Formula	Symmetry	System	Method	Remark	Result
Ca2PF	Pmmn, No. 59	-	r²SCANh	-	theoretical minimum direct band gap 1.991 eV
In3Al2As4Sb	R3m, No. 160	-	DFT-LDA	-	theoretical band gap 0.00 eV
NbWMo2	F-43m	-	HSE06 hybrid DFT	-	electronic density of states near the Fermi level (within about 0.2 eV) 0.364 states/eV per atom; mean Fermi speed 9.282 10⁵ m/s; polycrystalline shear modulus in the Voigt-Reuss-Hill approximation 117.9 GPa; isotropic Young's modulus in the Voigt–Reuss–Hill (VRH) scheme 309.1 GPa; stiffness matrix element C11 493.0 GPa; stiffness matrix element C12 161.0 GPa
Ga2Al3PSb4	R3m	-	B3LYP	-	volume per atom 28.3 Å³/atom
MgCd2ZnS4	P-42m, No. 111	-	DFT-LDA	-	effective mass of electrons 0.15 m₀
Ca4Au4Sb3As	Imm2	-	HSE06 hybrid DFT	-	ΔEf -0.89 eV atom⁻¹
Ra3SrS4	Cmmm, No. 65	-	GGA-PBEsol	-	volume per atom 32.7 Å³/atom
MgNi3B	Pm-3m, No. 221	-	GGA-PBEsol	-	volume per atom 11.1 Å³/atom
La2AgSi	Fm-3m	-	BLYP	-	ΔEf -0.42 eV atom⁻¹
HfTaC2	P4/mmm, No. 123	-	GGA-PBEsol	-	ΔEf -0.87 eV atom⁻¹
LiSi2P3	Imm2, No. 44	+1.5% shear, axes [001] and [100]	rev-vdW-DF2	-	theoretical band gap 0.31 eV
Li2Tl2STe3	C2, No. 5	-	optB88-vdW	-	directionally averaged hole effective mass (harmonic mean) 0.239 m₀
La4InAgS8	F-43m, No. 216	-	PET-OMAD-S (machine-learned potential)	-	ΔEf -1.47 eV atom⁻¹
Mg8Ir2MnCu	P422, No. 89	-	GGA-PBEsol	not the ground state	compression modulus 70 GPa
Cr2Sn	I4/mmm, No. 139	-	GGA-PBEsol	-	ΘD (elastic) 438.8 K
MoCu2Ni	P4/mmm, No. 123	with the lattice vectors of MoRu2Ni	HSE06 hybrid DFT	without LO-TO splitting	ω_max(Γ) 250 cm-1